DFT results

## InGaZnO4 with an amorphous structure, O atom (bonded to 3 In and 1 Zn; 3.39 Å from the defect) at interstitial H (charge -1; as H on metal; nearest metals Zn at 1.7 Å, In at 1.8 Å, Ga at 2.9 Å, Zn at 3.0 Å and In at 3.2 Å)
r2SCAN results
remark: not checked against measurements; a learned potential made the glass; usually not the lowest form at this charge; includes a lasting rearrangement of the glass; without the cell's charged background, about 0.2 eV higher per unit of positive charge; with the core hole its sign may differ
initial-state O 1s core-level shift (CLS) from the mean O binding energy in the defect-free film: 0.08 eV
O 1s BE shift (initial state only, same atom, defective minus pristine): 0.11 eV